rutile GeO2 (P42/mnm) with Si on 2.08% of the Ge sites (7.5×10²⁰ cm⁻³) (periodic array of neutral dopants, at the undoped r2SCAN lattice) was studied in r2SCAN (remark: not checked against measurements), where its direction-averaged linear strain of the lattice at zero stress equals -0.118 %, its eigenstrain along the c axis equals -0.147 %, its relative linear expansion perpendicular to c expected on cell optimization equals -0.104 %, its solute lattice expansion coefficient (linear strain per solute number density) equals -1.58 Å^3 and its calculated lattice-strain component of ΔEg upon doping equals 0.051 eV.